{"formula": "α-cristobalite SiO2(101) with 4.9 single silanols per nm²", "case": "reaction O-Hf(NEt2)3* + H2S → O-Hf(NEt2)2(SH)* + HNEt2 (co-reactant's ligand exchange; following O-H* + Hf(NEt2)4 → O-Hf(NEt2)3* + HNEt2; the grafted Hf is bonded to one O and one OH of the surface), 1.63 nm² cell", "xc": "ωB97M-V//r2SCAN+rVV10", "remark": "r2SCAN+rVV10 missed its lab check on barriers; a higher saddle may lie on the way; a lower path may exist", "activation energy from the adsorbed state [eV]": 0.98, "apparent activation energy (TS relative to the separated reactants) [eV]": 0.54, "activation energy of the reverse reaction starting from the adsorbed products [eV]": 1.26}
{"formula": "Cl adsorbed on L1_2-Al3Li(111) (one atom per surface cell)", "case": "surface cell area 111 Å²", "xc": "r2SCAN + Boltzmann transport", "remark": "this method missed its lab check on pure metals", "degree of diffuse electron scattering, 1 - p (0 when purely specular)": 0.700, "resistivity size-effect coefficient per surface, Δρ × t, thick-film limit [μΩ cm nm]": 10.14, "diffuse-scattering cross-section of a single defect [Å²]": 1.6, "increase in ρt over the clean surface, normalized to 1 defect per nm² [μΩ cm nm]": 0.24}
{"formula": "bare alpha-Al2O3 (0001)", "case": "surface Al atom (bonded to 3 O, and to Cl of the adsorbate; 0.4 Å above the adsorbate-free surface's top heavy atom) beside reacted Si2Cl6 (split into Cl5Si2 (on Al and O) and Cl (on Al)), 0.73 nm⁻² coverage", "xc": "r2SCAN ΔSCF on r2SCAN+rVV10 geometries", "remark": "its lab check passed, but had no case like this; its calibration, in a metal, may not carry over; other products may be lower", "Al 2p3/2 BE (vs. E_vac of the adsorbate-free surface, one-point calibration to experiment) [eV]": 79.32}
{"formula": "Ti on Te's site in free-standing monolayer 2H-MoTe2", "xc": "HSE06", "remark": "such sites, shapes and spins missed their lab check", "separation between the Ti atom and its closest neighbour, Mo, for q = -1 [angstrom]": 2.55, "Q_B(Ti) at q = -1 [e]": 1.17}
{"formula": "pristine surface of amorphous InGaZnO4", "case": "surface O atom (bonded to O and 2 Ga; 2.4 Å below the adsorbate-free surface's top heavy atom; one of 2 alike) beside reacted XeF2 (split into Xe (on Zn) and 2 × F (on Ga)), 0.86 nm⁻² coverage", "xc": "PBEsol ΔSCF on r2SCAN+rVV10 geometries", "remark": "its lab check passed, but had no case like this; one small patch, and a learned potential made the glass; other products may be lower; less sure, as electrons probably drifted into a level that the hole pulls down", "O 1s BE (vs. E_vac of the adsorbate-free surface, one-point calibration to experiment) [eV]": 538.28, "oxygen 1s core-electron binding energy shift (ΔCEBE) from the same level in the substrate [eV]": 2.19}
{"formula": "loss of one Cl atom from adsorbed ScCl2 to the Al/Sc-terminated Al3Sc(111) surface, leaving ScCl* and Cl*", "xc": "r2SCAN+rVV10//rev-vdW-DF2", "remark": "this method puts whole depositions too far uphill", "surface reaction energy ΔE, each adsorbate in its own cell [eV]": 0.91}
{"formula": "amorphous In-Ga-Zn oxide (In:Ga:Zn = 1:2:1)", "case": "Ga atom (neighbours O at 1.82, 1.85, 1.89 and 2.02 Å; nearest metal Ga at 2.80 Å; 2.25 Å from the defect) at an O vacancy (charge +2; the missing O was bonded to 2 Ga and 1 Zn; nearest metals Zn at 2.2 Å, Ga at 2.3 Å, Ga at 2.6 Å, Zn at 3.3 Å and Zn at 3.5 Å)", "xc": "r2SCAN", "remark": "not checked against measurements; a learned potential made the glass; without the cell's charged background, about 0.2 eV higher per unit of positive charge; with the core hole its sign may differ", "Ga 1s XPS binding energy shift (initial-state approximation) referenced to the mean of all Ga sites in the defect-free film [eV]": 1.20, "initial-state Ga 1s core-level binding energy shift relative to the same atom in the defect-free structure [eV]": 1.02}
{"formula": "gaseous Ni(C2Me2)(CO)3", "case": "C2Me2: 2-butyne", "xc": "PBE0-D3(BJ)", "dipole moment [D]": 3.04, "ε_HOMO [eV]": -6.48, "calculated E_gap (HOMO-LUMO) [eV]": 5.55, "E_ZPE [kJ mol⁻¹]": 288.7, "standard molar entropy at 298 K [J/(mol K)]": 497, "harmonic IR peak position of the most intense band [cm⁻¹]": 2110}